formula  case  theory  remark  average reaction energy from zero to this coverage [eV]
Cl-substituted TiO2-terminated tetragonal SrTiO3(001), initially bare, with 0.8 O per nm² each swapped for 2 Cl  reaction O(surface) + 2 HCl(g) → 2 Cl(surface) + H2O(g), periodic surface cell, 1.21 nm² in area  r²SCAN+rVV10  not checked against measurements  -2.10